Computed values

Compound	System	Functional	Positive-ion energy change on relaxing from the neutral's geometry [eV]
gaseous Sn(allyl)Cl3	name: (allyl)trichlorotin	ωB97M-V//ωB97X-D3(BJ)	-0.62